When a regular Sn-Al bond with added F near the interface of amorphous Al2O3 on SnO(001) (0.7 Å deep in SnO, measured from interface 1) is calculated with r2SCAN+rVV10 (remark: one site in one model; one charge is only metastable; the passivant doesn't stay bonded at the defect; the same calculation in HSE06 missed its lab check), the defect transition level (+1/-1) above EV of SnO is -0.41 eV.